Computed values

* ZrTiO4 [I-4m2]: hybrid DFT (HSE06) (remark: doubtful: it includes the strain energy of another functional's geometry) alloy formation enthalpy from the I41/amd parent compounds TiO₂ and ZrO₂ 33.06 meV per atom